First-principles data

## amorphous InGaZnO4 cooled from the melt at 270 K/ps, O atom (of those within 4 Å) whose 1s level changes most at an O vacancy (charge +2)
LAK ΔSCF on r²SCAN geometries results
remark: not checked against measurements; a learned potential made the glass; without the cell's charged background, about 0.2 eV higher per unit of positive charge; some sites aren't minima in HSE06; some sites include a lasting rearrangement of the glass
mean O 1s binding energy of the 5 sites bound to 1 In, 1 Ga and 2 Zn minus that of all O atoms in the defect-free film: 0.61 eV